DFT results

Calculations on the B-O pair (B$_{\mathrm{Si}}$–O$_{\mathrm{N}}$) in sinoite (disilicon dinitride oxide) (charge +1, spin 1/2, about C1 symmetry, nucleus: O with 2 Si at 1.65 Å, part of the defect, 2.98 Å from the atom with the most spin) with r2SCAN on HSE06 geometries (remark: in a test radical the isotropic part was over 25% off the all-electron value) yield an isotropic part of the ¹⁷O hyperfine tensor of 0.77 MHz and an A$_{dip}$(¹⁷O) (A∥ = A$_{iso}$ + 2A_dip) of -0.34 MHz.

Calculations on double-layer MoGe$_{2}$N$_{4}$ with no interlayer rotation and AbBcBbA BcCaCcB stacking order (stacking written from the bottom layer up, anion sites capitalized) with HSE06-D3(BJ) on r2SCAN+rVV10 geometries (remark: not checked against measurements) yield a potential step ΔV (upper minus lower vacuum) of 120.7 mV.

With DFT-r2SCAN, we obtain for an O atom (bonded to 1 In and 2 Ga; to 1 In, 2 Ga and 1 Zn without the defect; 2.00 Å from the defect) at an O vacancy (charge 0; the missing O was bonded to 2 Ga and 2 Zn; nearest metals Ga at 1.3 Å, Zn at 1.8 Å, Zn at 2.0 Å, Ga at 2.4 Å and Ga at 3.2 Å) in amorphous mixed oxide of indium, gallium and zinc in the atomic proportions 1:2:1 (remark: not checked against measurements; a learned potential made the glass; includes a lasting rearrangement of the glass; with the core hole its sign may differ) an initial-state O 1s core-level binding energy shift relative to the O average in the defect-free film of 0.19 eV and a ΔE$_{B}$(O 1s, initial state) with respect to the same site in the defect-free cell of 0.16 eV.

With LAK with a full core hole on r2SCAN geometries, we obtain for an O atom (neighbours Zn at 1.82 Å (which has 3 O), Zn at 2.00 Å (4 O), Zn at 2.06 Å (4 O), Zn at 2.16 Å (4 O); 2.46 Å from the defect) at an O vacancy (charge +2; the missing O was bonded to 4 Zn; nearest metals Zn at 2.1 Å, Zn at 2.3 Å, Zn at 2.3 Å, Zn at 2.4 Å and Zn at 2.9 Å) in amorphous Ga-Zn oxide (Ga:Zn = 1:5) (remark: such values missed their lab check; a learned potential made the glass) a change in oxygen K-edge X-ray absorption onset energy from that of the same atom without the defect of -0.47 eV and an O K-edge XAS spectral centroid relative to that of the same atom in the absence of the defect of -0.01 eV.

Calculations on polar orthorhombic (Pca21) HfO2 with La on 12.5% of the cation sites and compensating vacancies on 3.12% of the O sites ((001) film at +2% biaxial strain, one quasi-random Hf28La4O62 cell, single domain, axis 1 the long one and 3 along the polarization as counted from fluorite) with r2SCAN+rVV10 (remark: not checked against measurements; the polar phase is strongly distorted) yield an elastic stiffness C$_{11}$ of 250 GPa, an elastic stiffness C$_{22}$ of 332 GPa, an elastic stiffness C$_{33}$ of 344 GPa, an elastic stiffness C$_{23}$ of 117 GPa, an elastic stiffness C$_{13}$ of 90 GPa and an elastic stiffness C$_{12}$ of 84 GPa.

With RPBE//rev-vdW-DF2, we obtain for the reaction AlH3(N(CH3)3)* → AlH2(N(CH3)3)* + H* on Ir(111) precovered with 2.5 Me-amd per nm² (1.61 nm² cell, Me-amd: N,N'-dimethylacetamidinate) (remark: it may split as it lands) an E$_{a}$ from the adsorbed reactant of 0.79 eV.

With optB86b-vdW on r2SCAN geometries, we obtain for interstitial Os in Mo2N (space group I41/amd) (remark: not checked against measurements; the host's order may not be its lowest; the perfect host can distort, which makes this less sure; a lower, disordered structure isn't counted) a heat of solution of Os from bulk osmium of 6.11 eV.

Calculations on the second intermediate in the aqueous cleavage of the Si-O bond of SiF$_{3}$-OSi(OH)F$_{2}$ (a cluster model of SiO$_{2}$) by water (helped by H$_{3}$PO$_{4}$) (3 further explicit waters, etchant at 1 mol/L, associative path; at this point: adduct) with ωB97M-V/SMD//B3LYP-D4 yield a Si-O WBO (bond to leaving group) of 0.64, a partial charge on the central Si from IAO population analysis of 2.02 e and an IAO charge on the leaving O of -1.03 e.

With DFT-r2SCAN, we obtain for the Ga-N pair (Ga$_{\mathrm{Al}}$–N$_{\mathrm{O}}$) in alpha-alumina (space group R$\bar{3}$c) (charge +4, C1 symmetry, local vibrational mode: the 2nd highest of 2, an asymmetric O-N-O stretch) (remark: its lab check passed, but had no case like this) a harm. freq. of 934 1/cm, a harmonic vibrational frequency with the defect's ¹⁴N replaced by ¹⁵N of 920 1/cm and a harmonic vibrational frequency with ¹⁸O substituted for ¹⁶O at an O site 1.39 Å from the defect N atom of 923 1/cm.

With r2SCAN ΔSCF on r2SCAN+rVV10 geometries, we obtain for an N atom (bonded to 3 F, and to Zr of the surface) of intact adsorbed NF3 on hydroxylated monoclinic ZrO2(-111), with 4.5 bridging OH per nm² (coverage 0.75 per nm²) (remark: its lab check passed, but had no case like this; at best metastable, as a reacted form is lower; less sure, as electrons probably drifted into a level that the hole pulls down; functionals disagree widely) a BE(N 1s) relative to E$_{vac}$ of the surface prior to adsorption (single-line experimental calibration) of 412.17 eV.

Calculations on an O vacancy near the amorphous SiO$_{2}$/β-Ga$_{2}$O$_{3}$($\bar{2}$01) interface (5.1 Å into the amorphous SiO2 from interface 1, total charge 0, reaction: Si-Si + H2O → Si-OH + H-Si) with DFT-r2SCAN (remark: one path at one site in one model; an end point may not be fully relaxed; the path dips below its end; not checked against measurements) yield an energy of the transition state relative to the final state of 2.60 eV and a reaction energy of -1.36 eV.

With harmonic transition-state theory on rev-vdW-DF2, we obtain for the reaction Ru(cymene)(chd)* → Ru(cyclo[C(C(CH3)2)CHCHC(CH3)CHCH])(chd)* + H* on Ru(0001) precovered with 5.0 O per nm² (1.59 nm² cell, chd: 1,3-cyclohexadiene, cymene: p-cymene) (remark: this method missed its lab check on clean surfaces' barriers; any barrier to entering the layer is left out; may be too fast, as any rise to the separated fragments isn't counted) a log10 γ (reaction probability per gas-phase collision with the surface, no blocking by the layer, 300 °C) of 0.0.

Calculations on the La-Ta pair (La$_{\mathrm{Zr}}$–Ta$_{\mathrm{Hf}}$) in ordered Hf$_{0.5}$Zr$_{0.5}$O$_{2}$ (space group Pc) (polar orthorhombic phase, Hf and Zr in alternate (001) planes, charge -1, spin 1/2, about C1 symmetry, nucleus: O with 1 Ta at 2.14 Å, 2 Zr at 2.14 to 2.29 Å and 1 Hf at 2.20 Å, 2.14 Å from the atom with the most spin) with DD-PBE0 on HSE06 geometries yield an isotropic part of the ¹⁷O hyperfine tensor of 1.45 MHz, an A$_{dip}$(¹⁷O) (A∥ = A$_{iso}$ + 2A_dip) of -3.20 MHz and an integrated spin magnetization in the atom's Voronoi volume of 0.038 electrons.

With HSE06 + one-dimensional multiphonon theory, we obtain for the O-vacancy pair (O$_{\mathrm{N}}$–V$_{\mathrm{N}}$) in beta-silicon nitride (at N sites with 3 Si neighbors (average 1.73 Å) and 3 Si neighbors (average 1.74 Å), spin moment 0 μB in the 0 charge state and 1 μB in the -1 charge state, with the -1 charge state in a metastable structure) (remark: from an extrapolated curve; such values missed their lab check badly, and real capture can be far faster) an electron trapping cross-section at 300 K, direct multiphonon mechanism, trap charge 0 before capture of 1.3e-16 cm², an electron trapping cross-section at 150 K, direct multiphonon mechanism, trap charge 0 before capture of 1.6e-16 cm², an electron trapping cross-section at 450 K, direct multiphonon mechanism, trap charge 0 before capture of 1.2e-16 cm², an electron trapping coefficient at 300 K via direct multiphonon emission, trap charge state 0 prior to capture of 1.8e-09 cm³/s and a thermal activation energy of σ$_{n}$ near 300 K, electron capture at q = 0 of -0.01 eV.

With TASK, we obtain for near-interfacial V_O (Cl added) in Si$_{4}$O$_{5}$N$_{2}$/Si(001) (at a depth of 0.3 Å in amorphous Si$_{4}$O$_{5}$N$_{2}$ from interface 1) (remark: one site in one model; its depth differs with its charge; the same calculation in HSE06 missed its lab check) a defect level (+1/0) above E$_{V}$ of silicon of 0.01 eV.

With DFT-r2SCAN, we obtain for an O atom (bonded to 3 In and 1 Zn; 3.80 Å from the defect) at an O vacancy (charge 0; the missing O was bonded to 1 In and 3 Zn; nearest metals Zn at 1.9 Å, In at 2.2 Å, Zn at 2.3 Å, Zn at 2.3 Å and In at 3.3 Å) in indium zinc oxide (amorphous, 2 In per 1 Zn) (remark: not checked against measurements; a learned potential made the glass; includes a lasting rearrangement of the glass; with the core hole its sign may differ) an initial-state O 1s core-level binding energy shift relative to the O average in the defect-free film of 0.40 eV and a ΔE$_{B}$(O 1s, initial state) with respect to the same site in the defect-free cell of -0.06 eV.

Calculations on the B-vacancy pair (B$_{\mathrm{C}}$–V$_{\mathrm{C}}$) in diamond (carbon) (total spin moment of 2 μB in the -1 charge state and 1 μB in the -2 charge state) with DFT-r2SCAN (remark: the pair isn't bound at some charges; such values missed their lab check) yield a free-to-bound emission linewidth at 0 K (electron capture in charge state -1) of 0.22 eV and a photoluminescence linewidth at 0 K for recombination of a valence-band hole with the defect in charge state -2 of 0.26 eV.

Calculations on an In atom (bonded to 6 O; 2.49 Å from the defect) at interstitial H (charge +1; as a hydroxyl; nearest metals Ga at 2.5 Å, In at 2.5 Å, In at 2.6 Å, In at 2.6 Å and In at 3.1 Å) in indium gallium oxide (amorphous, 3 In per 1 Ga) with DFT-r2SCAN (remark: not checked against measurements; a learned potential made the glass; without the cell's charged background, about 0.2 eV higher per unit of positive charge; with the core hole its sign may differ) yield an initial-state In 1s core-level binding energy shift relative to the In average in the defect-free film of -0.06 eV and a ΔE$_{B}$(In 1s, initial state) with respect to the same site in the defect-free cell of 0.09 eV.

Calculations on Ge-site Ti (Ti$_{\mathrm{Ge}}$) in hexagonal germanium dioxide (charge +1, spin 1/2, about C1 symmetry, nucleus: Ge with 4 O at 1.71 to 1.85 Å, 1.85 Å from the atom with the most spin) with PBEsol on HSE06 geometries (remark: a lower, rearranged state exists; the isotropic part lacks core polarization) yield a ⁷³Ge isotropic HF parameter a of 9.38 MHz and an anisotropic ⁷³Ge hyperfine coupling constant b (A∥ = a + 2b) of 0.25 MHz.

With LAK on r2SCAN geometries, we obtain for an O atom (bonded to 1 In, 1 Ga and 1 Zn; 3.48 Å from the defect) at an O vacancy (charge 0; the missing O was bonded to 1 In, 1 Ga and 2 Zn; nearest metals Zn at 1.6 Å, Zn at 1.7 Å, In at 2.2 Å, Ga at 2.4 Å and Zn at 2.8 Å) in amorphous mixed oxide of indium, gallium and zinc in the atomic proportions 1:3:6 (remark: such values missed their lab check; a learned potential made the glass) a ¹⁷O C_Q of 3.09 MHz.

With r2SCAN+rVV10, we obtain for a gain peak (mostly the bend of CH bonded to two C and N) in the infrared difference spectrum (after less before, reacting groups only, field normal to the surface, 20 cm-1 line width) of the step SiH3(NiPr2) → SiH3* + NiPr2* on Mo(110) (clean) (cell area 1.1 nm²) (remark: not checked against measurements; the product may have lower forms) a ΔI$_{IR}$ gained per cell (equal-height single line) of 8.2 km/mol.

Calculations on the band of the Hf-Cl stretch of Cl bonded to Hf (one mode per cell) at the reacting site after the step N-H* + HfCl4 → N-HfCl3* + HCl on GaN(10-10), with one NH2 on each top Ga and one H on each top N (1.0 nm² cell) with rev-vdW-DF2 (remark: the product may have lower forms) yield a harm. freq. of 360 1/cm.

With B3LYP-D4/C-PCM with no outer waters, we obtain for the dication [Sc(C$_{6}$H$_{5}$O$_{2}$)(H$_{2}$O)$_{6}$]²⁺ in water (pentagonal bipyramidal, singlet, ligand bound by 1 phenolic O, protonated at phenolic O; ligand, in any protonation state: catecholate) an internuclear distance between the most positively charged H and the O bonded to it of 0.971 angstrom, a zero-point energy correction of 651.8 kJ/mol and a coordination number of Sc of 7.

With DFT-r2SCAN, we obtain for Be on Si's site next to P on Si's site in 4H-SiC (space group P63mc) (4H polytype, charge 0, C1 symmetry, local vibrational mode: the 2nd highest of 3, mainly a stretch of C-Be, in a phonon gap) (remark: its lab check passed, but had no case like this) a ¹²C→¹³C isotope shift of the harmonic frequency for one C atom 1.84 Å from the defect's Be of -10.8 1/cm.

Calculations on a SnS-type single-layer SnSiSSe (top sublayer Si + S, bottom sublayer Sn + Se) (in a form with the cell's two metals shifted opposite ways, on the polar form's lattice) with DFT-r2SCAN (remark: not checked against measurements; the gap closes away from the polar form, so it's sensitive to the k-mesh) yield an E$_{tot}$ w.r.t. the polar form of 223.81 meV per 4-atom cell.

With collision-limit rate theory on PW6B95-D3(BJ)//ωB97X-D3(BJ), we obtain for the gas-phase ligand exchange TiHCpCl2 + AlH3 → TiH2CpCl + AlH2Cl (remark: not checked against measurements; no saddle was found, and the real rate may be far lower; the pair may be trapped as a complex) a log10 of an upper bound on the high-pressure-limit rate coefficient in cm³ molecule⁻¹ s⁻¹ at 100 °C of -12.7, a log10 of an upper bound on the high-pressure-limit rate coefficient in cm³ molecule⁻¹ s⁻¹ at 200 °C of -11.8, a log10 of an upper bound on the high-pressure-limit rate coefficient in cm³ molecule⁻¹ s⁻¹ at 300 °C of -11.1 and a log10 of an upper bound on the high-pressure-limit rate coefficient in cm³ molecule⁻¹ s⁻¹ at 400 °C of -10.6.

Calculations on Zn-site Pd (Pd$_{\mathrm{Zn}}$) in zincblende zinc selenide with DD-RSH-CAM yield a highest thermodynamically stable charge state of 1 e and a lowest thermodynamically stable charge state of -1 e.

Calculations on the reaction (Cp)* → CHCHCHCHCH* on Al-terminated Ni2Al3(10-11) with RPBE//rev-vdW-DF2 yield an E$_{a}$ from the adsorbed reactant of 1.69 eV.

With DFT-r2SCAN, we obtain for Mn at the Mo/TaN coincidence phase boundary, (110) plane of Mo against the N-terminated (0001) plane of WC-type TaN (one solute per 1.05 nm² of interface, lattice-matched at 15:14 surface cells with a 0.4° twist, mismatch strain of 1.4% and -0.7% taken up by TaN) (remark: not checked against measurements; an idealized interface, with no sites tried inside the TaN; the fracture surfaces are metastable) an E$_{seg}$^FS, solute from a bulk substitutional site in Mo to the TaN fracture surface (negative = binding) of -1.99 eV.

With DFT-HSE06, we obtain for oxygen vacancy point defect in non-crystalline InGaZnO$_{4}$ (averaged over 8 sites with 2 Ga and 1 Zn around the O site) (remark: a learned potential made the glass; not checked against measurements) a smallest single-jump barrier for the vacancy to move, charge +2 of 0.87 eV.

With HSE06 on r2SCAN geometries, we obtain for a Zn atom (bonded to 4 O; 3.82 Å from the defect) at an O vacancy (charge 0; the missing O was bonded to 2 Ga and 1 Zn; nearest metals Zn at 1.4 Å, Ga at 1.7 Å, Ga at 3.0 Å, Ga at 3.1 Å and Ga at 3.4 Å) in gallium zinc oxide (amorphous, 1 Ga per 1 Zn) (remark: such values missed their lab check; a learned potential made the glass) a C_Q (e²qQ/h) of ⁶⁷Zn of -29.9 MHz.

With LAK on r2SCAN geometries, we obtain for β-Ga2O3 (C2/m) with V on 1.67% of the Ga sites (6.3×10²⁰ cm⁻³) (periodic array of neutral dopants, site beside 6 O, at the undoped r2SCAN lattice, no spin-orbit coupling) (remark: not checked against measurements; other states lie between the host-like edges) a calculated change in the gap between the host-like VBM and CBM on doping of 0.051 eV.